Computed values

Compound	Space group	Case	Theory	Remark	Result	measured
Bi2Se3	C2/m	at 2 GPa	HSE06+D3	-	calculated smallest direct gap 0.725 eV	Bi2Se3 (tetradymite, R-3m) at ambient pressure: band gap = 0.27 eV (298 K)
Nb6V	#148	+1.5% biaxial strain in the (0001) plane, other dimensions held	r²SCAN	-	density of states within about 0.2 eV of the Fermi level 1.504 states/eV per atom; energy relative to the unstrained cell 8.524 meV/atom; mean in-plane stress, positive in tension 5.205 GPa	-
Al4NP2Sb	#6	-	HSE	-	density of states within about 0.2 eV of the Fermi level 0.074 states/eV per atom	-
BaPtSr	#129	-	DFT-LDA	-	density of states within about 0.2 eV of the Fermi level 0.646 states/eV per atom	-
CaZrN2	I41/amd	-	GGA-PBEsol	-	volume 12.9 Å³ per atom	-
CoFe6Ge	#123	-	v2-sregTM	-	net moment 1.96 μB per atom	-
Sc3Y2Ga2N7	R3m	-	HSE	-	volume 11.6 Å³ per atom	-
CdHgSeTe	Pmm2	-	PET-MAD-S 1.6+D3(BJ) (machine-learned potential)	-	volume 31.7 Å³ per atom	-
Cs3RbOBr2	Immm	-	HSE	-	volume 42.1 Å³ per atom	-
aluminium phosphate (AlPO4)	#181	-1% biaxial strain in the (0001) plane	HSE06@PBE	-	calculated smallest direct gap 7.489 eV	-
Nb8Re	#139	-	HSE	-	density of states within about 0.2 eV of the Fermi level 0.958 states/eV per atom	-
PtRu	#123	+2.25% shear strain between [001] and [100]	PET-OMAD-S (machine-learned potential)	without LO-TO splitting	top optical phonon 210 cm⁻¹	-
CoIr2Y2	#71	-	GGA-PBEsol	-	longest distance from Y to its first shell of neighbours 3.514 Å	-
MoNb2V3	#166	-	HSE	-	lowest optical phonon at the zone centre (negative if imaginary) 181.0 cm⁻¹	-
paramontroseite vanadium dioxide	#62	-2.4% biaxial strain in the (010) plane, other dimensions held	PBEsol+DMFT	-	calculated band gap 0.00 eV	unstrained VO2 (monoclinic, P21/c): band gap = 0.7 eV (low-temperature semiconducting phase)
AuNb	#123	+2% biaxial strain in the (001) plane	HISS	-	volume 17.6 Å³ per atom	-
Ti3RuZn2	P4/mmm	+3% uniaxial strain along [001], other dimensions held	OFR2	-	density of states within about 0.2 eV of the Fermi level 0.489 states/eV per atom	-
NbMo6	R-3m	+1.2% biaxial strain in the (0001) plane	MACE-MPA-0 (machine-learned potential)	-	energy relative to the unstrained cell 5.036 meV/atom; mean in-plane stress, positive in tension 4.152 GPa	-
Cr3S4	#148	at 8 GPa	GGA-PBEsol	-	density of states within about 0.4 eV of the Fermi level 0.580 states/eV per atom	-
Ag2BiF8	C2/m	-	r2SCAN+D3(BJ)	-	energy of formation -1.67 eV per atom	-
Ge2MoZr2	#127	+2% biaxial strain in the (100) plane	r²SCAN	-	lattice constant c 3.905 Å; density 7.713 g/cm³; mean distance to the nearest neighbour 2.642 Å; shortest distance from Ge to its first shell of neighbours 2.557 Å; longest distance from Ge to its first shell of neighbours 2.880 Å; strain normal to the (100) plane -1.812 %	-
BaIrPbO6	P312	-	HSE	doubtful	calculated band gap 1.00 eV	-
LaFe2Ge	P63/mmc	-	HSE	doubtful: the cell isn't fully relaxed	energy of formation -0.17 eV per atom	-
Nb2VW	P4/mmm	-	GGA-PBEsol	-	volume 15.9 Å³ per atom	-
C6H4ClNO	#4	-1% biaxial strain in the (100) plane	rev-vdW-DF2	doubtful	mean electron mass 3.47 electron masses	-
ordered CdS0.5Se0.25Te0.25	#25	-	HSE	-	density 5.220 g/cm³; mean distance to the nearest neighbour 2.625 Å	-
C2HfNb	#123	-	MACE-MPA-0 (machine-learned potential)	-	volume 12.0 Å³ per atom	-
NbSe5Te3W3	#156	-1.5% uniaxial strain along [0001]	r2SCAN+rVV10	-	volume 22.5 Å³ per atom	-
LaMoO4	I41/a	-	HSE	-	calculated band gap 1.70 eV	-
In4Sb2SeSn	#39	-	PET-OMAD-S (machine-learned potential)	-	bulk modulus 40 GPa	-
Al3Mn2Ru	#123	-	r²SCAN	doubtful	volume 13.6 Å³ per atom	-
CuInSe3Zn	#8	-	GGA-PBEsol	-	energy of formation -0.48 eV per atom	-